First-principles data

* Ni2RhAu (P4/mmm, #123): r2SCAN site-projected magnetic moment of Ni 0.87 μ_B, site-projected magnetic moment of Rh 0.97 μ_B
* AgSb6Te10 (R-3m, #166): r²SCAN+rVV10 plasma energy 1.50 eV, RMS Fermi velocity 2.97 ×10⁵ m/s, resistivity–mean free path product (ρλ) 72.4 ×10⁻¹⁶ Ω m², plasma frequency along the direction where it is lowest 0.81 eV, maximum Drude plasma frequency 1.74 eV, product of bulk resistivity and mean free path (ρ_0λ) along the optimal axis 54.5 ×10⁻¹⁶ Ω m²